rhombohedral GeSbSe<sub>3</sub> in R-3 by r2SCAN+D3(BJ) -> conduction-band effective mass 0.12 m0
tetragonal BaMg<sub>2</sub>AgSi in I4mm, (100) facet, film thickness 4.5 Å by r2SCAN meta-GGA -> workfunction 2.3 eV
Nb5WC2N4 in Imm2 by r2SCAN+rVV10 -> density of states within about 0.4 eV of the Fermi energy 0.308 states/eV per atom
rhombohedral NaCd<sub>4</sub>As<sub>3</sub> in R-3m, gallium on the cadmium site (GaCd) (4-fold site), substitution level 1/16 by r2SCAN meta-GGA -> lattice parameter a 4.491 Å, lattice parameter c 33.51 Å, average bond length at the dopant site (4 nearest neighbors) 2.581 Å, volume change per atom -0.423 %
tetragonal AgAl<sub>3</sub> in P4/nmm by PET-MAD-S 1.6 (machine-learned potential) -> cell volume per atom 16 Å³/atom
trigonal InSb in P3m1, molybdenum on the indium site (MoIn), substitution level 1/18 by r2SCAN meta-GGA (remark: doubtful: the moment doesn't fit the electron count, so bands are partly filled on this k-mesh) -> total spin magnetic moment of the cell 2.753 μB, largest local magnetic moment (spin contribution) 2.255 μB
rhombohedral Rb<sub>2</sub>KAu<sub>3</sub>Bi<sub>2</sub> in R-3m, tellurium on the bismuth site (TeBi), substitution level 1/8 by HSE06 hybrid DFT (remark: doubtful) -> energy of substitution -0.2 eV
tetragonal ZrSnSe<sub>4</sub> in I-4 by r2SCAN meta-GGA -> lattice parameter a 6.027 Å, lattice parameter c 10.89 Å
orthorhombic BaS<sub>3</sub> in Aea2, (100) facet, film thickness 10.3 Å by r2SCAN+SOC -> CBM depth below vacuum 3.0 eV
trigonal Sn<sub>2</sub>As<sub>2</sub>Se<sub>5</sub> in P-3m1, bismuth on the selenium site (BiSe) (next to 3 As), substitution level 1/20 by r2SCAN+rVV10 -> lattice parameter a 3.980 Å, average bond length at the dopant site (3 nearest neighbors) 2.874 Å
tetragonal YSc<sub>4</sub>Pd<sub>5</sub> in P4/mmm by PET-OMAD-S (machine-learned potential) -> C<sub>44</sub> 40.86 GPa, ν (Hill average) 0.352, polycrystalline longitudinal sound velocity 4.584 km s⁻¹, shear sound speed (polycrystalline) 2.190 km s⁻¹, Debye characteristic temperature from elastic data 279.6 K
Ti2CoNiSi2 in Pmc21 by r2SCAN meta-GGA -> cell volume per atom 13 Å³/atom
monoclinic In<sub>7</sub>AlP<sub>4</sub>As<sub>4</sub> in Cm, selenium on the phosphorus site (SeP) (site 2 of 4), substitution level 1/12 by MACE-MPA-0 (machine-learned potential) -> energy of substitution -0.3 eV
HfNiGe2 in P4/nmm by BLYP -> density of states within about 0.2 eV of the Fermi energy 0.576 states/eV per atom
cubic YRhSb in F-43m, (110) facet, film thickness 9.1 Å by r2SCAN meta-GGA -> surface formation energy 1.1 J m⁻²
hexagonal Mg<sub>2</sub>Cu<sub>3</sub>Ga in P6<sub>3</sub>/mmc by MS0 (remark: doubtful: it includes the strain energy of another functional's geometry) -> E<sub>form</sub> -0.3 eV per atom
monoclinic Hf<sub>2</sub>ZrS<sub>4</sub>Se<sub>2</sub> in C2, isolated sheet, N = 3 layers by rVV10 -> hole effective mass m<sub>h</sub>* harmonically averaged over directions 0.266 m0
hexagonal RbZnP in P-6m2, (11-20) facet, film thickness 6.1 Å by SG4 (remark: doubtful: it includes the strain energy of another functional's geometry) -> surface formation energy 0.5 J m⁻²
rhombohedral VSe<sub>2</sub>H in R3m, isolated sheet, N = 2 layers by r2SCAN+D3(BJ) -> ionization potential (IP) 5.7 eV
rhombohedral BaGe<sub>7</sub>P<sub>12</sub> in R-3 by PET-OMat-S (machine-learned potential) -> arithmetic mean of the Voigt and Reuss shear moduli 28.74 GPa, polycrystalline Young's modulus (Hill) 69.43 GPa, C<sub>11</sub> 89.48 GPa, C<sub>12</sub> 21.86 GPa, C<sub>13</sub> 17.02 GPa, C<sub>33</sub> 69.28 GPa
tetragonal Zn<sub>2</sub>GeTe<sub>4</sub> in I-42m, (101) facet, film thickness 21.3 Å by HSE06 hybrid DFT -> ionization potential (IP) 5.7 eV
monoclinic Pb<sub>3</sub>Sn<sub>2</sub>Se<sub>2</sub>Te<sub>3</sub> in C2/m, (100) facet, film thickness 19.1 Å by DFT (PBEsol) -> surface formation energy 0.4 J m⁻²
tetragonal La<sub>6</sub>SnSb in P4/mmm, neutral vacancy on the tin sublattice (VSn), 32 atoms/cell by HSE06 hybrid DFT -> density of states within about 0.4 eV of the Fermi energy 1.021 states/eV per atom
CoCuInBi in Pmc21, (110) surface, 12.9 Å film by DFT (PBEsol) -> surface formation energy 0.9 J m⁻²